Simulation summary

* 4H-SiC (P63mc) with Bi on 2.78% of the C sites (1.3×10²¹ cm⁻³), periodic array of neutral dopants, site beside 4 Si (hexagonal), at the undoped r2SCAN lattice, site symmetry 3m, no spin-orbit coupling: HSE06 on r2SCAN geometries (remark: not checked against measurements; another form is close in energy, and other methods may prefer it; dopant states pin the Fermi level, so the carrier count is an estimate; the valence band edge is ill-defined) calculated mean energy of the majority-spin Bi p level in the gap (above the valence band edge) 0.050 eV, calculated bottom of the majority-spin Bi p level in the gap (above the valence band edge) -0.060 eV, calculated top of the majority-spin Bi p level in the gap (above the valence band edge) 0.090 eV, filling of the majority-spin Bi p level in the gap 100 %, share on Bi of the majority-spin Bi p level in the gap 27 %